{"compound": "YScCTe", "space_group": "P63mc", "method": "LDA", "density of states within about 0.2 eV of the Fermi energy [states/eV per atom]": 0.283}
{"compound": "In2Ga2NSb3", "space_group": "P3m1", "method": "PBEsol", "density of states within about 0.2 eV of the Fermi energy [states/eV per atom]": 0.318}
{"compound": "MnRu2Sb", "space_group": "Fm-3m", "method": "PBEsol", "density of states within about 0.2 eV of the Fermi energy [states/eV per atom]": 0.663, "Fermi velocity averaged over the Fermi surface [10⁵ m/s]": 2.779, "spin polarization near EF [%]": 95.41, "arithmetic mean of the Voigt and Reuss shear moduli [GPa]": 102.4, "Hill-averaged Young's modulus [GPa]": 267.1, "elastic constant C11 [GPa]": 327.2}
{"compound": "Hg3SnSe2Te2", "space_group": "P4mm", "method": "SCAN", "density of states within about 0.2 eV of the Fermi energy [states/eV per atom]": 0.395}
{"compound": "Pt4GeTe5", "space_group": "R-3m", "system": "biaxially strained by +2.4% in the (11-20) plane, cell otherwise fixed", "method": "HSE06", "density of states within about 0.2 eV of the Fermi energy [states/eV per atom]": 0.412}
{"compound": "TaTi3C2Ge2", "space_group": "Pmm2", "system": "uniaxial [001] strain of +1.6%", "method": "r2SCAN", "remark": "doubtful: the average over energy may be far from the value at the Fermi level itself, and can even change the other way", "density of states within about 0.2 eV of the Fermi energy [states/eV per atom]": 0.525}
{"compound": "FeRh4ZnCd2", "space_group": "P4/mmm", "system": "on the lattice of FeRh4ZnIn2", "method": "HSE06", "density of states within about 0.2 eV of the Fermi energy [states/eV per atom]": 0.344, "spin polarization near EF [%]": -44.88, "maximum atom-resolved spin moment [μB]": 3.745}
{"compound": "1T-HfTe2", "space_group": "P-3m1", "system": "-0.8% uniaxial strain along [11-20]", "method": "r²SCAN+D3(BJ)", "density of states within about 0.2 eV of the Fermi energy [states/eV per atom]": 0.172, "Fermi velocity averaged over the Fermi surface [10⁵ m/s]": 3.824, "strain energy [meV atom⁻¹]": 0.487, "uniaxial normal stress (compression negative) [GPa]": -0.617}
{"compound": "Pb4Rh2Au2CN", "space_group": "I4/mmm", "method": "HSE06", "remark": "doubtful", "density of states within about 0.2 eV of the Fermi energy [states/eV per atom]": 0.313}
{"compound": "PrNiSi", "space_group": "P4/nmm", "method": "r²SCAN-L", "remark": "4f moments left out", "density of states within about 0.2 eV of the Fermi energy [states/eV per atom]": 0.970, "spin polarization near EF [%]": 24.20, "maximum atom-resolved spin moment [μB]": 0.093}
{"compound": "NiAuSb4", "space_group": "P4/mmm", "method": "SCAN", "density of states within about 0.2 eV of the Fermi energy [states/eV per atom]": 0.390}
{"compound": "VMoSi3C5", "space_group": "P3m1", "system": "constrained to the TaMoSi3C5 lattice", "method": "WC", "density of states within about 0.2 eV of the Fermi energy [states/eV per atom]": 0.310}
{"compound": "Zr2MoGe2", "space_group": "P4/mbm", "system": "constrained to the Zr2MoSi2 lattice", "method": "SG4", "density of states within about 0.2 eV of the Fermi energy [states/eV per atom]": 0.318}
{"compound": "Cr3Sn", "space_group": "Pm-3n", "method": "SOGGA", "density of states within about 0.2 eV of the Fermi energy [states/eV per atom]": 0.954, "arithmetic mean of the Voigt and Reuss shear moduli [GPa]": 102.5, "Hill-averaged Young's modulus [GPa]": 266.6, "elastic constant C11 [GPa]": 381.6, "elastic constant C12 [GPa]": 143.2, "elastic constant C44 [GPa]": 92.66}
{"compound": "Ba2Pd3SiZn4", "space_group": "C222", "method": "HSE12s", "density of states within about 0.2 eV of the Fermi energy [states/eV per atom]": 0.302}
{"compound": "HfAuZn4", "space_group": "P6/mmm", "system": "uniaxial [0001] strain of -2.4%", "method": "r2SCAN", "density of states within about 0.2 eV of the Fermi energy [states/eV per atom]": 0.330, "strain energy [meV atom⁻¹]": 5.586, "uniaxial normal stress (compression negative) [GPa]": -4.488}